Computed values

RPBE//r²SCAN+rVV10 gives Br-substituted a-HfO2 (initially bare, 2.5 O nm⁻² replaced, 2 Br for each) (1.20 nm² supercell) (remark: a rebuilt layer, which a real surface needn't reach; one patch of a glass that a learned potential made) a ΔV_vac relative to the unmodified surface, referenced to the bulk-like potential in the slab interior of 0.41 eV.

RPBE//r²SCAN+rVV10 gives Si(111) with one H on every top Si atom after H→F exchange of 0.9 per nm² (1.15 nm² supercell) (remark: r2SCAN+rVV10 missed its lab check on level shifts) a ΔV_vac relative to the unmodified surface, referenced to the bulk-like potential in the slab interior of 0.19 eV.

rev-vdW-DF2//r²SCAN+rVV10 gives a-Al2O3 with surface OH (rearranged structure) after OH → F exchange at 0.9 sites/nm² (1.11 nm² supercell) (remark: one patch of a glass that a learned potential made) a ΔV_vac relative to the unmodified surface, referenced to the bulk-like potential in the slab interior of 0.17 eV.

rev-vdW-DF2//r²SCAN+rVV10 predicts that initially bare AlN(10-10), after adsorbing 1.1 HCl per nm² (0.93 nm² cell) has a ΔV_vac relative to the unmodified surface, referenced to the bulk-like potential in the slab interior of 0.53 eV.

RPBE//r²SCAN+rVV10 gives a rearranged form of bare β-Ga2O3(010), after replacing 2.9 O per nm² by 2 Br each (1.37 nm² cell) (remark: a rebuilt layer, which a real surface needn't reach) a ΔV_vac relative to the unmodified surface, referenced to the bulk-like potential in the slab interior of -0.22 eV.

rev-vdW-DF2//r²SCAN+rVV10 predicts that the initially bare bixbyite In2O3(111) surface after replacement of 6.8 O/nm² with F (2 F per O replaced) (1.78 nm² supercell) (remark: a rebuilt layer, which a real surface needn't reach) has a ΔV_vac relative to the unmodified surface, referenced to the bulk-like potential in the slab interior of 0.83 eV.

HSE06//r²SCAN+rVV10 gives amorphous SiO2 with F (rearranged, 5.5 HF adsorbed per nm²) (1.45 nm² supercell) (remark: a rebuilt layer, which a real surface needn't reach; one patch of a glass that a learned potential made) a ΔV_vac relative to the unmodified surface, referenced to the bulk-like potential in the slab interior of -0.19 eV.

HSE06//r²SCAN+rVV10 predicts that initially clean β-Si3N4(10-10) with 0.8 N/nm² replaced by F (3 F per N) (1.32 nm² supercell) (remark: a rebuilt layer, which a real surface needn't reach) has a ΔV_vac relative to the unmodified surface, referenced to the bulk-like potential in the slab interior of 0.19 eV.

rev-vdW-DF2//r²SCAN+rVV10 predicts that initially bare Si0.5Ge0.5(100), with buckled dimers (p(2×2)), after adsorbing 6.5 F per nm² (1.23 nm² supercell) (remark: a rebuilt layer, which a real surface needn't reach; one random arrangement of the alloy; r2SCAN+rVV10 missed its lab check on level shifts) has a ΔV_vac relative to the unmodified surface, referenced to the bulk-like potential in the slab interior of 0.87 eV.

HSE06//r²SCAN+rVV10 predicts that monolayer MoS2, after replacing 8.6 S per nm² by Cl (1.40 nm² cell) (remark: a rebuilt layer, which a real surface needn't reach) has a ΔV_vac relative to the unmodified surface, referenced to the bulk-like potential in the slab interior of -0.92 eV.